Computed values

Formula; Case; Functional; Remark; Result
reaction Ir(EtCp)(cod)(g) + 67/4 O2(g) → Ir(s) + 15 CO2(g) + 7 H2(g) + 7/2 H2O(g); cod: 1,5-cyclooctadiene; ωB97M(2) with measured sublimation enthalpies; the same calculation in ωB97M-V missed its lab check; ΔH_298K for the reaction -69.40 eV
SiOCH, modeled as methylated amorphous SiO2 with 2.8 Si-CH3 and 1.4 OH per nm²; acetylacetone (enol) adsorbed, at a gas pressure of 10 Pa, in a 1.45 nm² simulation cell; transition-state theory on r2SCAN+rVV10; "not checked against measurements; one patch of a glass that a learned potential made; the slab may have a lower form"; log10 of the equilibrium site occupancy (fraction of sites) by the intact molecule at 250 °C, neglecting reactions -6.1
clean Mo(110) surface; "Mo(CO)6 adsorbed on a full inhibitor layer of trimethoxy(propyl)silane (bound by Si(nPr)(OMe)3 → SiC5H13O2* + CH2O* + ½ H2; 2.0 per nm²), less one molecule per cell,, at a gas pressure of 10 Pa, in a 1.54 nm² simulation cell"; transition-state theory on optB88-vdW//r2SCAN+rVV10; "not checked against measurements; the adsorbed molecule has taken so much charge that it has all but reacted; the inhibitors move aside, over an unknown barrier; with estimated vibrations"; log10 of the equilibrium site occupancy (fraction of sites) by the intact molecule at 250 °C, neglecting reactions 0.0
amorphous phase of In-Ga-Zn-O with 10:1:1 cation stoichiometry; "O atom (bonded to 4 In; 2.90 Å from the defect) at interstitial H (charge -1; as a hydroxyl; nearest metals Zn at 2.5 Å, In at 2.6 Å, In at 2.7 Å, In at 3.4 Å and In at 3.6 Å)"; r2SCAN meta-GGA; "such values missed their lab check; a learned potential made the glass; it may ionize in a larger cell; metals trap two of the electrons, and in HSE06 such forms are almost never as stable as charge +1; includes a lasting rearrangement of the glass"; "nuclear quadrupole coupling constant C_Q of ¹⁷O 1.60 MHz; asymmetry parameter of the nuclear quadrupole interaction 0.13"
sigma-5 (210)[001] symmetric tilt grain boundary in fcc Rh with Mn impurity; on a Rh site at a distance of 1.9 Å from the grain boundary plane, 1 solute atom per 0.81 nm² of boundary; r2SCAN meta-GGA; this method missed its lab check; segregation energy ΔE_seg from a bulk Rh substitutional site (negative if bound) -0.06 eV
clean W(110) surface; "C atom (in CO; bonded to O, and to 4 W of the surface) of reacted tricarbonyl(1,3-cyclohexadiene)ruthenium (split into C8H8O2Ru (on W) and CO (on W)), adsorbate coverage of 0.88 per nm²"; PBEsol ΔSCF on r2SCAN+rVV10 geometries; "not checked against measurements; other products may be lower"; core-level C 1s binding-energy shift (relative to C bonded to O and Ru in gaseous Ru(chd)(CO)3, after adding the adsorbate-free surface's work function) -3.14 eV
a free-standing (001) film of 2 cation layers cut from polar orthorhombic (Pca21) Hf0.5Zr0.5O2; polar axis c, Hf and Zr in alternate planes, with 1 × (OH⁻ added on the positive face and H⁺ added on the negative face) per 26 Å² cell; HSE06 on r2SCAN+rVV10 geometries; not checked against measurements; energy of the uncleaved crystal above the bulk monoclinic phase (space group P21/c) 67.1 meV per cation
a-InGaZnO4 at a low density of 4.75 g/cm³; "Ga atom (bonded to 4 O; 3.68 Å from the defect) at an O vacancy (charge +2; the missing O was bonded to 3 In; nearest metals In at 2.2 Å, In at 2.3 Å, In at 2.6 Å, Ga at 3.3 Å and Zn at 3.7 Å)"; r2SCAN meta-GGA; "not checked against measurements; a learned potential made the glass; includes a lasting rearrangement of the glass; without the cell's charged background, about 0.2 eV higher per unit of positive charge; with the core hole its sign may differ"; "initial-state ΔBE(Ga 1s) vs. the Ga mean in the defect-free film 0.00 eV; initial-state Ga 1s core-level binding energy shift relative to the same atom in the defect-free structure -0.13 eV"
W(Hf) substitutional point defect at the 180° domain wall with (100) wall plane in FE orthorhombic Pca2_1 Hf0.5Zr0.5O2; with the tetragonal pattern reversed and the polar layers in register, cations ordered in planes that alternate along c, charge +2, defect at (0, 0, 0) of the non-polar parent's cell, one defect per 51 Å² of wall; PBEsol on r2SCAN+rVV10 geometries; "not checked against measurements; uncorrected for its images' field, which can attract the wall"; "domain-wall binding energy of the defect (positive = bound) 0.163 eV; absolute difference in defect energy between the two domains 0.008 eV"
gas-phase dissociative ionization e⁻ + Mo(CO)5(PMe3) → Mo(CO)4(PMe3)⁺ + CO + 2 e⁻; -; r2SCAN-D4//ωB97X-D3(BJ); not checked against measurements; reaction threshold energy from thermochemistry at 0 K 9.22 eV
gas-phase dissociative ionization e⁻ + Ta(NtBu)H2 → Ta(NtBu)H + H⁺ + 2 e⁻; -; r2SCAN-D4//ωB97X-D3(BJ); "not checked against measurements; a ground state's spin is unsure; lacks the spin-orbit correction"; reaction threshold energy from thermochemistry at 0 K 16.92 eV
Al_Hf–V_O pair at the 180° domain wall lying in the (010) plane of the polar o-phase (Pca2₁) of Hf0.5Zr0.5O2; tetragonal pattern: kept, polar layers: in register, cation order: alternating planes along c, defect charge: +1, positions in nonpolar parent cell: (0, 0, 0) and (0.25, -0.25, 0.25), O site coordination: 3, wall area per defect: 53 Å²; LDA on r2SCAN+rVV10 geometries; "not checked against measurements; the defect partly reverses its neighbours; uncorrected for its images' field, which can attract the wall"; absolute difference in defect energy between the two domains 0.684 eV